First-principles data

Compound	System	Method	Remark	Activation barrier (from the adsorbed state) [eV]	Transition-state energy (relative to the separated reactants) [eV]	Reverse barrier (from the adsorbed products) [eV]
SiO2(101) (α-cristobalite, 4.9 single silanols/nm²)	reaction O-SiH(NMe2)2* + H2O → O-Si(NMe2)2(OH)* + H2 (co-reactant's ligand exchange; following O-H* + SiH(NMe2)3 → O-SiH(NMe2)2* + HNMe2; the grafted Si is bonded to one O of the surface), slab area 1.63 nm² per cell	HSE06-D3(BJ)//r2SCAN+rVV10	r2SCAN+rVV10 missed its lab check on barriers; a higher saddle may lie on the way	1.77	1.09	1.67